Calculated properties

## wadsleyite (Mg2SiO4), silicon-site arsenic (As_Si), 1 out of 4
r²SCAN results
total spin magnetic moment of the cell: 0.999 Bohr magnetons
largest atomic spin magnetic moment: 0.246 Bohr magnetons

## U2PN2 (P-3m1), (10-11) surface, 8.7 Å film
PBEsol+SOC results
remark: doubtful
largest atomic spin magnetic moment: 1.459 Bohr magnetons
magnitude of the largest atomic orbital magnetic moment: 1.777 Bohr magnetons

## In8N7As (Pm), neutral In vacancy (site 5 of 8), 32-atom cell, from the pure elements
HSE06 results
remark: doubtful: it includes the strain energy of another functional's geometry
defect formation enthalpy ΔH_f: 4.65 eV

## Fe7Ni2 (P-3m1, no. 164)
r²SCAN results
magnetic moment per atom: 2.37 μB/atom

## Sc2SnN(10-10) slab (P63/mmc, no. 194), 14.1 Å slab
PET-OMat-S (machine-learned potential) results
remark: doubtful: the cell's symmetry or starting geometry may have kept it from a lower structure
surface energy per unit area: 1.34 J m-2

## Nb6MoRu (I4/mmm), (100) surface, 9.1 Å film
GGA-PBEsol results
E_vac − E_F: 4.42 eV

## Mg3Ni4P4 (C2/m, no. 12), nickel-site cobalt (Co_Ni), 1 out of 12
r²SCAN results
unit-cell parameter a: 7.339 angstrom
lattice parameter b: 12.18 angstrom
c-axis lattice parameter: 3.749 angstrom
average bond length at the dopant site (10 nearest neighbors): 2.523 angstrom
change in average atomic volume: -0.351 %

## PdAl (P213, no. 198), aluminum-site iridium (Ir_Al), 1 out of 16
r²SCAN results
substitutional energy: 2.81 eV

## GdBiS3 (Cm)
LC-ωPBE results
magnetic moment per atom: 1.40 μB/atom

## SrLa2AlO (P2/m, no. 10), oxygen-site chlorine (Cl_O), 1 out of 6
GGA-PBEsol results
N(E) within ~0.4 eV of E_F: 0.607 states/eV per atom

## CsClF6(11-20) slab (R-3, no. 148), 11.8 Å slab
HSEsol results
theoretical VBM–CBM gap: 4.39 eV

## HfZrTiN2 (Cm, no. 8)
r²SCAN results
formation energy per atom: -1.68 eV per atom

## ZrNbN(101) slab (P4/nmm, no. 129), 9.1 Å slab
r2SCAN+rVV10 results
surface energy per unit area: 2.90 J m-2

## CoPtNiSi3 (R3m), (11-20) surface, 5.6 Å film
r2SCAN+rVV10 results
remark: doubtful: the cells may differ in a second way, such as a distortion that only some of them made, so their differences needn't come from the stated change
E_vac − E_F: 5.02 eV

## HfAt4 (P-1, no. 2), hafnium-site vanadium, 1 out of 6
r2SCAN+D3(BJ) results
total spin magnetic moment of the cell: 1 Bohr magnetons
largest atomic spin magnetic moment: 1.774 Bohr magnetons

## MgRhNiIn(110) slab (F-43m, no. 216), 4.4 Å slab
LDA results
remark: doubtful: it includes the strain energy of another functional's geometry
surface energy per unit area: 1.46 J m-2